Calculated properties

wurtzite beryllium telluride by DFT (r2SCAN) => calculated density 5.01 g/cc, cohesion energy 3.49 eV/atom; vs experimental value: BeTe (F-43m): cohesive energy 661 kJ/mol (heats of formation); BeTe (zincblende, F-43m): density 5.09 g/cm³ (calculated density)
orthorhombic distrontium stannate (Sr2SnO4) (space group Cmce) by DFT (r2SCAN) => formation energy per atom -2.64 eV/atom
β-chromic phosphate by r2SCAN+U => largest atom-resolved magnetic moment 2.41 Bohr magnetons, spontaneous magnetization 0.00 T, energy advantage of parallel spin alignment over the best alternative arrangement -8 meV per magnetic atom; vs experimental value: ordered moment 2.5 μB (β, CrVO4 type, for Cr, neutron diffraction)
trigonal CaAl4Ti5N10 (space group P3m1), spin-orbit: if heavy by DFT (r2SCAN) => logarithmic average phonon frequency ω_log in r2SCAN, including any spin-orbit correction 26.9 meV, defect-free London length λL calculated with r2SCAN, including the spin-orbit correction if any 88 nm, ξ_clean (r²SCAN, incl. spin-orbit coupling correction, if any) 14 nm, superconducting gap variation across the Fermi surface (r2SCAN, SOC-corrected where applicable) 21 %, λ⟨ω²⟩ (r2SCAN, with any SOC correction) 1335 meV²